At the r²SCAN level, a Zn atom (bonded to 4 O at 1.93 to 2.05 Å) (the lower in coupling of 2 such) in amorphous In-Ga-Zn oxide (In:Ga:Zn = 1:1:2) (defect-free, quenched sample 5) (remark: such values missed their lab check; a learned potential made the glass) shows a ⁶⁷Zn NMR quadrupolar coupling parameter C_Q of -14.5 MHz and a ηQ of 0.82.
At the r2SCAN-D4//ωB97X-D3(BJ) level, the gas-phase ion-pair formation e⁻ + Ge(OH)(hfac) → Ge(OH)⁺ + hfac⁻ + e⁻ (hfac: hexafluoroacetylacetonato) (remark: not checked against measurements) shows a thermochemical threshold Eth(0 K) of 7.17 eV.
At the optB88-vdW//r2SCAN+rVV10 level, the reaction Si(nPr)(OMe)3 → Si(nPr)(OMe)2* + OMe* (Si(nPr)(OMe)3 = trimethoxy(propyl)silane) on amorphous TiO2 surface bearing 4.1 OH groups per nm² (1.46 nm² surface unit cell) (remark: not checked against measurements; one patch of a glass that a learned potential made) shows a ΔE_rxn (separated reactants → adsorbed products) of -1.65 eV.
According to harmonic transition-state theory on r2SCAN+rVV10//rev-vdW-DF2, the reaction CH2CHC(O)CHCHCHC* → CH2CHC(O)CHCCHC* + H* on Ni(111) (remark: the same calculation in rev-vdW-DF2 missed its lab check on barriers; close to its periodic image, so may depend on the cell's size) has a log10 k_fwd (s⁻¹) at 200 °C of 5.8, a log10 k_fwd (s⁻¹) at 300 °C of 7.1 and a log10 k_fwd (s⁻¹) at 400 °C of 8.0.
At the r2SCAN+rVV10//rev-vdW-DF2 level, the reaction Ru(cod)(CO)2* → Ru(CO)2* + cod* on Ru(0001) (cod: 1,5-cyclooctadiene) (remark: the same calculation in rev-vdW-DF2 missed its lab check; a much lower path may exist; DFT didn't follow the whole path; the saddle is mainly another motion than the bond's breaking) shows an activation energy (Ea) relative to the adsorbed reactant state of 1.86 eV.
At the r2SCAN ΔSCF level, a Ga atom (with a share of the trapped electrons; neighbours O at 1.86, 1.88 and 1.93 Å; nearest metal Ga at 2.45 Å; 1.53 Å from the defect) at an O vacancy (charge 0; the missing O was bonded to 3 Ga; nearest metals Ga at 1.5 Å, Ga at 1.9 Å, Ga at 2.5 Å, Ga at 3.1 Å and Ga at 3.5 Å) in amorphous Ga-Zn oxide (Ga:Zn = 5:1) (remark: not checked against measurements; a learned potential made the glass) shows a Ga 2p binding energy relative to the average for gallium in the defect-free film of -0.63 eV.
At the HSE06 on r2SCAN geometries level, an O atom (bonded to 1 In, 1 Ga and 1 Zn; 2.60 Å from the defect) at interstitial H (charge -1; as H on metal; nearest metals Zn at 1.7 Å, Ga at 1.7 Å, Ga at 3.1 Å, In at 3.4 Å and In at 3.4 Å) in InGaZnO4 in the amorphous state (remark: such values missed their lab check; a learned potential made the glass; usually not the lowest form at this charge; includes a lasting rearrangement of the glass) shows an electric quadrupole coupling constant C_Q of the O-17 nucleus of 5.00 MHz.
According to HISS, a Zn vacancy with added 2 H near the interface of amorphous HfO2 on amorphous InGaZn4O7 (2.2 Å into the amorphous InGaZn4O7 from interface 1) (remark: one site in one model; a metastable level in HSE06; the passivant doesn't stay bonded at the defect; the defect moves or rebonds away from this site; includes a wider rearrangement of the stack; the same calculation in HSE06 missed its lab check) has a +3/+2 CTL referenced to the VBM of amorphous InGaZn4O7 of 2.02 eV and a +2/0 CTL referenced to the VBM of amorphous InGaZn4O7 of 1.98 eV.
At the binary-encounter-Bethe (BEB) theory on Hartree-Fock orbitals with an ωB97M-V threshold level, gaseous Pb(OH) (name: hydroxolead) (remark: not checked against measurements; too low, as an outer core shell is left out) shows an electron-impact total ionization cross section (TICS) at 8 eV of 0.258 Å², an electron-impact total ionization cross section (TICS) at 10 eV of 0.801 Å², an electron-impact total ionization cross section (TICS) at 12 eV of 1.29 Å², an electron-impact total ionization cross section (TICS) at 15 eV of 2.17 Å², an electron-impact total ionization cross section (TICS) at 20 eV of 3.49 Å² and an electron-impact total ionization cross section (TICS) at 30 eV of 5.07 Å².
According to rev-vdW-DF2, Al/Ni-terminated NiAl(110) with F in a subsurface interstitial position (1.4 F/nm², most stable site at depth ≤ 2.15 Å) has a F z-coordinate relative to the top atoms of the clean slab (positive towards vacuum) of -1.23 angstrom, a closest fluorine–aluminum contact distance of 1.84 angstrom, a closest fluorine–nickel contact distance of 2.11 angstrom and a Bader net atomic charge Q(F) of -0.98 e.
According to r2SCAN+rVV10//rev-vdW-DF2, the reaction MoO2Br2* + H* → MoO2Br* + HBr* on Mo(321) (remark: this method puts whole depositions too far uphill) has a reaction energy for separately adsorbed reactants and products of 2.40 eV.
According to PBEsol ΔSCF on r2SCAN+rVV10 geometries, a Cl atom (in AlCl2; bonded to Al; accepting an H bond from O; one of 2 alike) of the adsorbed product of the step O-H* + AlCl3 → O-AlCl2* + HCl on hydroxylated α-Al2O3(0001) surface with 15.3 bridging OH groups per nm² (adsorbed at an areal density of 0.73/nm²) (remark: not checked against measurements; the product may have lower forms) has an EB(Cl 2p3/2) − EB(Cl 2p3/2, Cl bonded to Al in AlCl3 gas) of -3.98 eV.